SnPtSe4 (#12), two-dimensional crystal, 1L by r2SCAN+D3(BJ)-ATM → cleavage energy Ecl 0.25 J/m2